orthorhombic Hf2SnPbSi4O16 (space group Imm2, No. 44) / HSEsol (remark: doubtful: it includes the strain energy of another functional's geometry) / formation energy referenced to the Cmm2 phases of HfSnSi2O8 and HfPbSi2O8 1.436 meV atom⁻¹
ZrTa5C6 (space group P-3m1), neutral C vacancy (site 1 of 3), 48-atom cell / r²SCAN+D3(BJ) / density of states N(E) averaged over approximately EF ± 0.4 eV 0.278 states/eV per atom
indium monoarsenide, (110) film, t ≈ 11 Å, outermost As atoms replaced with Sb / HSE06 / ionization potential (IP) 4.82 eV
rhombohedral AlGaO3(11-20) surface (space group R3c, No. 161), 4.9 Å thick / LDA / electron affinity χ 4.98 eV
c-boron nitride(110) surface, 6.4 Å thick / MS2 (remark: doubtful: it includes the strain energy of another functional's geometry) / specific surface energy 3.10 J m-2
K2PbO3 (space group Cmcm) / SevenNet-0 (machine-learned potential) / formation energy -1.27 eV atom⁻¹
cubic Al4Sb3As (space group P-43m, No. 215), substitutional Si impurity at the Al site (Si_Al), 1/16 substitution / revPBE+D3(BJ) / theoretical widest DOS gap near the Fermi level EF 0.623 eV / theoretical occupied-unoccupied gap 0.000 eV
alpha-tin(II) oxide (space group P4/nmm, No. 129), sheet, 2 ML / revPBE+D3(BJ) / electron affinity χ 3.39 eV [expt.: SnO (P4/nmm): electron affinity 3.8 eV (printed film about 4 nm thick, UPS)]